Within HISS, the (110) surface of LiYS2 in I41/amd (9.5 Å film) is found to have a calculated band gap of 3.10 eV.